DFT results

We ran vdW-DF-C09 on Ir3Ru [Imm2] and found that its average volume per atom is 14.0 Å3/atom.